Simulation summary

crystal	case	method	remark	Bader charge of Ca (ground state) [e]	change in the Bader charge of Ca (from the perfect crystal) [e]
fluorite CaF2	F-site vacancy complexed with a H interstitial defect, charge 0, atom: Ca with 1 H at 2.35 Å and 7 F at 2.35 to 2.36 Å, 2.4 Å from the defect	r²SCAN	the H fills the vacancy	1.67	-0.02